[DFT (r2SCAN)] tantalum nitride (TaN) (P-62m), F(i), most stable position, F coordination: 4 Ta + 6 N: shortest F-Ta interatomic distance = 2.08 Å, shortest F-N interatomic distance = 2.35 Å, F offset from the nearest ideal Ta position = 1.94 Å
[DFT (r2SCAN)] tantalum carbide (TaC) (Fm-3m), F trapped at a vacancy of Ta, F surrounded by 5 Ta and 7 C, with matrix C pushed off the regular sites: shortest F-Ta interatomic distance = 2.38 Å, shortest F-C interatomic distance = 2.95 Å, F offset from the closest perfect-lattice C position (a vacancy) = 0.08 Å, separation between the fluorine atom and the closest vacant tantalum lattice site = 2.3 Å
[DFT (r2SCAN)] Ta2N (P-31m), F migration by the interstitial mechanism, at the highest saddle for diffusion in three dimensions, F next to 4 Ta and 3 N: shortest F-Ta interatomic distance = 2.05 Å, shortest F-N interatomic distance = 2.23 Å, F offset from the nearest ideal Ta position = 1.70 Å, F jump distance = 2.50 Å